DFT results

Ca2ZrSnS6 (P21/c), -0.8% biaxial strain in the (001) plane by r²SCAN => a-axis lattice constant 6.532 Å, unit-cell parameter b 6.979 Å, c 11.61 Å, D_calc 3.636 g/cc, average nearest-neighbor distance 2.596 Å, distance from zirconium to the closest atom in its first coordination shell 2.536 Å
tetragonal Ga3 Np1 (P4/mmm, no. 123), +2.25% uniaxial strain parallel to [110] by PET-OMat-S (machine-learned potential) (remark: not the ground state) => E(ε) − E(0) 3.237 meV/atom, σ (uniaxial, tension positive) 2.310 GPa
triclinic Cd2 Hg2 S1 Te3 (P1, no. 1), -1% uniaxial strain parallel to [001] by Stillinger-Weber (force field) => E(ε) − E(0) 0.397 meV/atom, σ (uniaxial, tension positive) -0.402 GPa
LaCdIn2Al4 (P4/mmm), +3% uniaxial strain along [110], other dimensions held by r²SCAN => density of states N(E) averaged over approximately EF ± 0.2 eV 0.347 states/eV per atom, E(ε) − E(0) 4.522 meV/atom, σ (uniaxial, tension positive) 2.022 GPa
wurtzite zinc sulfide, wurtzite starting geometry by LDA (remark: doubtful: it includes the strain energy of another functional's geometry) => relative total energy (P63mc phase taken as zero) 4.73 meV/atom
monoclinic Cd3 Hg2 Te6 Zn1 (Cm, no. 8), (001) in-plane biaxial strain of +3% by PET-MAD-S 1.6 (machine-learned potential) => average volume per atom 35.3 A^3/atom
tetragonal Ag2 Au1 Ni1 (P4/mmm, no. 123), at 3 GPa by GGA-PBEsol (remark: doubtful: the average over energy may be far from the value at the Fermi level itself, and can even change the other way) => density of states N(E) averaged over approximately EF ± 0.2 eV 0.612 states/eV per atom
monoclinic As2 Bi1 In4 Sb1 (C2, no. 5) by r²SCAN => formation energy -0.24 eV atom⁻¹
rhombohedral Bi6 Ge1 Te10 (R-3m, no. 166) by PET-MAD-S 1.6+D3(BJ) (machine-learned potential) => second-order elastic constant C44 21.07 GPa, νH 0.250
monoclinic Mg3 N4 Pb1 Sr1 (Cm, no. 8), +1.5% uniaxial strain parallel to [001] by r²SCAN => E(ε) − E(0) 1.177 meV/atom, σ (uniaxial, tension positive) 1.831 GPa
Ge3Sn2SeTe4 (Cm) by PET-OMat-S (machine-learned potential) (remark: without LO-TO splitting) => maximum zone-center phonon frequency (no LO-TO splitting) 175 cm^-1
orthorhombic Cd1 Cl1 Cs2 I3 (Immm, no. 71) by PET-OMat-S (machine-learned potential) => formation energy -1.40 eV atom⁻¹
monoclinic Fe1 P4 V3 (Pm, no. 6) by r²SCAN (remark: doubtful) => mean bond length between the Fe site and its 6 nearest neighbours 2.366 Å
CsICl6 (R-3) by r²SCAN => photon energy at which the absorption coefficient reaches 10 μm⁻¹ 2.724 eV, reflectance at 589 nm 19.02 %, 589 nm refractive index 2.547, k at 589 nm 0.000, 193 nm refractive index 0.938, k at 193 nm 0.000
rhombohedral Cd1 Cr2 O6 V1 (R3, no. 146) by GGA-PBEsol => formation energy -1.88 eV atom⁻¹
rhombohedral cadmium indium sulfide (R-3m, no. 166) by rSCAN (remark: doubtful: it includes the strain energy of another functional's geometry) => formation energy -0.71 eV atom⁻¹
tetragonal Cr1 Mo2 N1 Pd1 (P4/mmm, no. 123) by HSE (remark: doubtful) => density of states N(E) averaged over approximately EF ± 0.2 eV 0.437 states/eV per atom, degree of spin polarisation around EF -8.53 %, maximum local spin moment 2.825 Bohr magnetons
Al4CO4 (Cmc21), -1% biaxial strain in the (001) plane by HSE => maximum distance from C to its first-shell neighbors 1.947 Å, lattice strain Δd/d0 of the (001) planes 0.855 %
PuB12 (Fm-3m) by GGA-PBEsol => density of states N(E) averaged over approximately EF ± 0.4 eV 0.256 states/eV per atom, degree of spin polarisation around EF 29.60 %, maximum local spin moment 3.983 Bohr magnetons
tetragonal Fe4 Ga1 Ti3 (P4/mmm, no. 123), (001) in-plane biaxial strain of +4.5% by GGA-PBEsol => average volume per atom 12.9 A^3/atom
tetragonal Cu1 Ru4 (I4/m, no. 87) by MACE-MPA-0 (machine-learned potential) => modulus of rigidity (Hill average) 129.3 GPa, Hill-averaged Young's modulus 334.5 GPa, second-order elastic constant C11 411.7 GPa, second-order elastic constant C12 193.6 GPa, second-order elastic constant C13 208.1 GPa, second-order elastic constant C33 385.7 GPa
orthorhombic Al2 In3 P3 Sb2 (Imm2, no. 44) by evGW0@r2SCAN => calculated energy band gap 1.24 eV
orthorhombic Ca1 Pb2 Te3 (Immm, no. 71) by WC (remark: doubtful: it includes the strain energy of another functional's geometry) => formation energy -0.78 eV atom⁻¹
trigonal indium(III) telluride (P3m1, no. 156) by vdW-DF-C09 => formation energy -0.02 eV atom⁻¹ [expt.: In2Te3 (β, F-43m): formation enthalpy = -199 kJ/mol, or -0.412 eV/atom]